Calculated properties

WTaO4(010) (space group Cmmm), 10.7 Å thick | DFT (LDA) | density of states within about 0.2 eV of the Fermi level: 0.496 states/eV per atom
Pd (palladium) | rSCAN (remark: doubtful) | density of states within about 0.4 eV of the Fermi level: 1.578 states/eV per atom
NiAs-type vanadium monophosphide(11-20), 11.0 Å thick | DFT (LDA) (remark: doubtful: it includes the strain energy of another functional's geometry) | surface energy: 2.33 J/m²
Al4P3As (space group R3m), neutral As vacancy, 32-atom cell | PBE0 (remark: doubtful) | calculated widest gap near the Fermi level: 0.886 eV | net spin moment of the cell: 0.499 μB | largest spin moment on one atom: 0.042 μB